DFT results

La2Pd6Cu in C2/m
functional: DFT (r2SCAN)
plasma frequency ω_p: 3.05 eV
RMS Fermi velocity: 4.89 ×10⁵ m/s
ρ_0λ product: 27.3 ×10⁻¹⁶ Ω m²
ω_p,min: 2.61 eV
maximum plasma frequency: 3.61 eV
resistivity–mean free path product along the best axis: 18.9 ×10⁻¹⁶ Ω m²

AlNiTi2 in I4/mmm
functional: DFT (r2SCAN)
plasma frequency ω_p: 2.73 eV
RMS Fermi velocity: 2.41 ×10⁵ m/s
ρ_0λ product: 17.3 ×10⁻¹⁶ Ω m²
ω_p,min: 1.98 eV
maximum plasma frequency: 3.03 eV
resistivity–mean free path product along the best axis: 14.4 ×10⁻¹⁶ Ω m²